Formula  Space group  Theory  Lowest optical phonon frequency at Γ (imaginary shown as negative) [cm-1]
Cd₃Hg₄Se₂Te₅  R3m, no. 160  PET-OMAD-S (machine-learned potential)  12.84
Ba₃CrN₃  Cmcm, no. 63  MACE-MPA-0 (machine-learned potential)  40.50
dinickel boride (Ni₂B)  P6₃/mmc, no. 194  HSE06 hybrid DFT  71.91
In3Ga2P5  I-4m2  MACE-MPA-0 (machine-learned potential)  57.97
Co₄Pd₄Pt₅  I4/m, no. 87  PET-OMat-S (machine-learned potential)  74.00
Co₅Ir₃  Pmm2, no. 25  MACE-MPA-0 (machine-learned potential)  79.42
BiIn₂Se  P4/mmm, no. 123  PET-OMat-S (machine-learned potential)  -49.56
Al₃Cu₂Ni  P4mm, no. 99  PET-OMat-S (machine-learned potential)  122.1
ordered TaW₀.₈Mo₀.₂  P4/mmm, no. 123  EAM (force field)  50.23
AsSbSe₄  P1̄, no. 2  PET-OMAD-S+D3(BJ) (machine-learned potential)  51.10
AsBa₂Br  R3̄m, no. 166  SevenNet-l3i5 (machine-learned potential)  57.83
CdPb₃S₃Se  Pmmm, no. 47  PET-MAD-S 1.6 (machine-learned potential)  -58.73